DFT results

Q: What does r²SCAN+rVV10 on r²SCAN geometries give for one impact of a neutral 50 eV Ar atom on single-silanol α-cristobalite SiO2(101) (4.9 nm⁻²) dosed with 2.5 nm⁻² HF (incidence along the surface normal, lateral distance 1.30 Å to the O atom 1.1 Å below the top and 0.26 Å to the Si atom 2.1 Å below the top, slab temperature 0 K) (remark: not checked against measurements; a longer run might end differently; one trajectory, not a mean)?
A: The reaction energy for initial slab + free projectile → relaxed slab + outgoing species at rest is 4.77 eV.

Task: estimate the PBEsol on r²SCAN geometries result for one impact of a neutral 25 eV Ar atom on (100)-oriented silicon with 8.5 × 10¹⁴ fluorine atoms/cm² added to its bare p(2×2) asymmetric-dimer surface (normal-incidence trajectory, lateral offset 0.78 Å from F (1.4 Å above top) and 0.24 Å from Si (0.1 Å below top), T = 0 K) (remark: not checked against measurements; one trajectory, not a mean).
Answer: reaction energy for initial slab + free projectile → relaxed slab + outgoing species at rest 5.59 eV